DFT results

hybrid DFT (HSE06) predicts that Ba3 Ca1 Fe2 Se9 (space group P3m1) (remark: not the ground state) has a magnetic moment of 0.02 μB per atom.

rSCAN predicts that Hf1 Pd1 Si2 Ta1 (space group Cm) (remark: doubtful: it includes the strain energy of another functional's geometry) has an excess enthalpy over a mechanical mixture of Immm Hf₂PdSi₂ and Immm Ta₂PdSi₂ of -17.73 meV per atom.